adsorbate-free Mo(110) surface, ordered monolayer of the phosphonic acid C12H27O3P (R-PO(OH)2 → RPO3H* + ½ H2, R = dodecyl), coverage 3.58 molecules nm⁻², 1 per surface cell; rev-vdW-DF2 (remark: this kind of calculation missed its lab check); adlayer thickness from the outermost atom of the uncoated surface to that of the adsorbates, disregarding hydrogen: 12.3 Å
bare Cu(111), ordered monolayer of the phosphonic acid C12H11O3P (R-PO(OH)2 → RPO3H* + ½ H2, R = biphenyl-4-yl), 3.64 molecules per nm², 1 per cell; rev-vdW-DF2 (remark: this kind of calculation missed its lab check); adlayer thickness from the outermost atom of the uncoated surface to that of the adsorbates, disregarding hydrogen: 10.1 Å